Within PBEsol, tetragonal MnFe₁₁Pt₄Pd₂Ni₂ [I4mm] is found to have a density of 11.92 g/cc, a mean nearest-neighbor separation of 2.522 Å, a cell parameter a of 3.777 Å, a cell parameter along the c axis of 34.77 Å, an average bond length from Fe to its 12 closest atoms of 2.586 Å and an average bond length from Mn to its 12 closest atoms of 2.571 Å. Within r²SCAN, Ti3InO [Cmcm] is found to have a density of 6.103 g/cc, a mean nearest-neighbor separation of 2.231 Å, a cell parameter a of 3.059 Å, a b-axis length of 11.09 Å, a cell parameter along the c axis of 8.800 Å and an average bond length from In to its 8 closest atoms of 2.879 Å. Within r²SCAN, orthorhombic ordered Be₂Hf₀.₇₅Zr₀.₂₅ [Fmmm] is found to have a density of 7.325 g/cc, a mean nearest-neighbor separation of 2.351 Å, a cell parameter a of 6.383 Å, a b-axis length of 7.572 Å, a cell parameter along the c axis of 13.11 Å and an average bond length from Hf to its 12 closest atoms of 2.703 Å. Within HSE06, triclinic NaScAsPO₇ [P1] is found to have a density of 3.455 g/cc, a mean nearest-neighbor separation of 1.697 Å, a cell parameter a of 4.725 Å, a b-axis length of 5.484 Å, a cell parameter along the c axis of 5.565 Å and an average bond length from As to its 4 closest atoms of 1.689 Å.